Computed values

1. gas-phase reaction HN(CH3)2 + Si(NH2)(OSiH3)3 → NH3 + Si(OSiH3)3(N(CH3)2), second reactant: a molecular model of an amino group on oxide; surface modeled: silicon oxynitride: ωB97X-D3(BJ) internuclear separation of the reacting H–N bond in the first reactant 1.01 Å, Mayer bond order of the reacting H-N bond in the first reactant 0.98, separation between the Si and N atoms of the second reactant's reacting bond 1.70 Å, Mayer bond order of the reacting Si-N bond in the second reactant 1.31, net atomic charge of the reacting Si in reactant 2 by Hirshfeld partitioning 0.58 e
2. reactant-complex minimum on the gas-phase potential energy surface for HN(CH₃)₂ + cyclo[NHSiH₂NHSiH₂] → CH₃N(CH₃)SiH₂NHSiH₂NH₂, singlet; second reactant: a molecular model of a silazane ring of two Si; surface modeled: silicon nitride: ωB97X-D3(BJ) d(H–N) for the bond broken by the reaction 1.01 Å, H-N Mayer bond order (bond broken by the reaction) 0.96, d(Si–N) for the bond broken by the reaction 1.75 Å, Si-N Mayer bond order (bond broken by the reaction) 1.00, H-N bond distance (bond that forms during the reaction) 2.82 Å, Mayer bond order of the H–N bond formed in the reaction 0.00
3. transition structure for the gas-phase addition of C₆H₅NH₂ to the CH₂SiH₂CH₂SiH₂ ring to form C₆H₅NHSiH₂CH₂SiH₂CH₃, singlet path; second reactant: a molecular model of a carbosilane ring of two Si; surface modeled: a low-k organosilicate: ωB97X-D3(BJ) H-N distance (breaking bond) 1.07 Å, Mayer bond order (MBO) of the H–N bond being broken 0.75, Si-C distance (breaking bond) 2.55 Å, Mayer bond order (MBO) of the Si–C bond being broken 0.42, bond-forming H···C distance 1.88 Å, H–C Mayer bond order (forming bond) 0.25
4. reactant-complex minimum on the gas-phase potential energy surface for C₆H₅NH₂ + cyclo[OSiH₂OSiH₂OSiH₂OSiH₂] → C₆H₅NHSiH₂OSiH₂OSiH₂OSiH₂OH, singlet; second reactant: a molecular model of a siloxane ring of four Si; surface modeled: silica: ωB97X-D3(BJ) d(H–N) for the bond broken by the reaction 1.01 Å, H-N Mayer bond order (bond broken by the reaction) 0.96, d(Si–O) for the bond broken by the reaction 1.63 Å, Si-O Mayer bond order (bond broken by the reaction) 1.12, H-O bond distance (bond that forms during the reaction) 3.26 Å, Mayer bond order of the H–O bond formed in the reaction 0.00
5. gas-phase reaction Si(CH3)2(N(CH3)2)2 + cyclo[NHSiH2NHSiH2] → Si(CH3)2(N(CH3)2)(cyclo[NSiH2NHSiH2]) + HN(CH3)2, second reactant: a molecular model of a silazane ring of two Si; surface modeled: silicon nitride: ωB97X-D3(BJ) (remark: a structure keeps a stray imaginary mode) separation between the H and N atoms of the second reactant's reacting bond 1.00 Å, Mayer bond order of the reacting H-N bond in the second reactant 0.96
6. transition state of the gas-phase reaction Ru(dmbd)(CO)2 + SiH3NHSiH3 → RuH(N(SiH3)2)(dmbd)(CO)2, singlet path; second reactant: a molecular model of an imide bridge; surface modeled: silicon nitride; dmbd: 2,3-dimethylbutadiene: ωB97X-D3(BJ) H-N distance (breaking bond) 1.57 Å, Mayer bond order (MBO) of the H–N bond being broken 0.20, bond-forming Ru···H distance 1.60 Å, Ru–H Mayer bond order (forming bond) 0.64, bond-forming Ru···N distance 2.18 Å, Ru–N Mayer bond order (forming bond) 0.47
7. first-order saddle point on the gas-phase potential energy surface for NH₃ + Si(OH)(OSiH₃)₃ → H₂O + Si(NH₂)(OSiH₃)₃, singlet path; second reactant: a molecular model of a lone silanol; surface modeled: silica: ωB97X-D3(BJ) H-N distance (breaking bond) 1.04 Å, Mayer bond order (MBO) of the H–N bond being broken 0.88, Si-O distance (breaking bond) 2.30 Å, Mayer bond order (MBO) of the Si–O bond being broken 0.26, bond-forming H···O distance 1.78 Å, H–O Mayer bond order (forming bond) 0.10
8. reactant complex of the gas-phase protolysis Ti(N(CH3)2)4 + HCOOH → Ti(N(CH3)2)3(HCOO) + HN(CH3)2, total electron spin 0: ωB97X-D3(BJ) H-N bond distance (bond that forms during the reaction) 1.61 Å, Mayer bond order of the H–N bond formed in the reaction 0.16